DFT results

According to r2SCAN, O_i near the a-HfO₂/a-InGaZn₄O₇ interface (distance to interface 2 = 4.0 Å, in a-InGaZn₄O₇, CN(O) = 1 at q = +2, CN(Zn) = 4 at q = -2) (remark: one site in one model; the glass itself may hold the carrier; not converged with the cell's size; the same calculation in HSE06 missed its lab check) has a thermodynamic charge-state transition energy (+2/+1) measured from the valence band top of amorphous InGaZn₄O₇ of 0.37 eV and a thermodynamic charge-state transition energy (+1/0) measured from the valence band top of amorphous InGaZn₄O₇ of 0.43 eV. According to HISS, substitutional C on an O site with added H near the amorphous Al₂O₃/amorphous InGaZn₄O₇ interface (1.9 angstroms inside the InGaZn₄O₇ (amorphous) from interface 1) (remark: one site in one model; the glass itself may hold the carrier; the passivant doesn't stay bonded at the defect; includes a wider rearrangement of the stack; an unsure charge correction; the same calculation in HSE06 missed its lab check) has a thermodynamic charge-state transition energy (+7/0) measured from the valence band top of amorphous InGaZn₄O₇ of 2.96 eV.